Simulation summary

HSE06@PBE gives cubic RbCdF₃ (strained +1.5% in shear between [001] and [110]) a theoretical band-gap energy of 5.14 eV.
SevenNet-0 (machine-learned potential) predicts that AgNiCu₂ (space group Cm, #8) (remark: without LO-TO splitting) has an ω_max(Γ) of 241 cm^-1.
PBE+D3 gives Au₂PbS₃ (space group Cc, #9) (+0.5% [010] uniaxial strain) a harmonic mean of the directional hole effective masses of 0.386 mₑ.
PBE+U predicts that Eu₂Ni₉Cu₃P₇ (space group P6̄, #174) has a largest on-site spin moment of 6.660 μB.
PET-MAD-S 1.6+D3(BJ) (machine-learned potential) predicts that ScBi₂SbTe₆ (space group R3m, #160) (+2.4% isotropic strain within the (0001) plane) has an energy relative to the unstrained structure of 7.262 meV atom⁻¹ and an average of the two in-plane principal stresses (tension taken as positive) of 1.430 GPa.
PBE gives gamma′-Fe4C (space group Pm-3m) (-1.5% uniaxial strain along [111]) an electronic DOS in a window of about ±0.2 eV centered on the Fermi energy of 1.043 states/eV per atom, a DOS spin polarization near E_F of -69.92 %, a largest on-site spin moment of 3.027 μB, an energy relative to the unstrained structure of 0.397 meV atom⁻¹ and an applied uniaxial stress (σ > 0 for tension) of -0.962 GPa.
SevenNet-l3i5 (machine-learned potential) predicts that CdZnSi₂O₆ (space group R3, #146) has a G_H of 57.57 GPa, a Young's modulus (Voigt–Reuss–Hill average) of 148.4 GPa, an elastic stiffness c11 of 334.1 GPa, an elastic stiffness c12 of 135.5 GPa, an elastic stiffness c13 of 42.16 GPa and an elastic stiffness c33 of 121.0 GPa.
MACE-MPA-0 (machine-learned potential) gives ordered Sc₀.₅In₀.₅N (space group R3̄m, #166) (+1% isotropic strain within the (0001) plane) (remark: without LO-TO splitting) an ω_max(Γ) of 545 cm^-1.
SevenNet-0 (machine-learned potential) gives Rb2Se (space group Fm-3m) (on the lattice of Rb2S) a softest optical mode frequency at q = 0 (negative if unstable) of 72.36 cm^-1.
PBE predicts that MnCuV₂O₇ (space group C2, #5) has a theoretical band-gap energy of 0.15 eV.
PBEsol gives TaTi₃Si₃Ge (space group Pm, #6) a V/N of 14.9 Å³/atom.
MACE-MPA-0 (machine-learned potential) gives TaGeC₂ (space group P3m1, #156) (38% unlike-species pairs, P3m1 ordering) a G_H of 61.72 GPa, a Young's modulus (Voigt–Reuss–Hill average) of 165.2 GPa, a maximum zone-centre vibrational frequency of the computational cell of 635.4 cm^-1 and a total energy with respect to the P63mc-ordered phase of -11.41 meV atom⁻¹.
SCAN predicts that Ba₂PbWO₆ (space group I4/m, #87) has a theoretical band-gap energy of 2.29 eV.
PBE+D3(BJ) predicts that AlB₃N₄ (space group Imm2, #44) (P = 1 GPa) has a cell length a of 2.635 Å, a b-axis length of 12.87 Å, a c-axis length of 4.701 Å, a density of 2.406 g/cm³, a mean distance to the closest neighbouring atom of 1.498 Å and a shortest Al nearest-neighbour distance of 1.659 Å.
optB88-vdW predicts that NiCu₂Zn (space group P4/mmm, #123) has an electronic DOS in a window of about ±0.2 eV centered on the Fermi energy of 0.285 states/eV per atom and a mean Fermi velocity ⟨v_F⟩ of 6.282 10⁵ m/s.
PET-OMat-S (machine-learned potential) gives PtPdNi2Si4 (space group Pm) (+2.25% uniaxial strain along [010]) a V/N of 13.7 Å³/atom.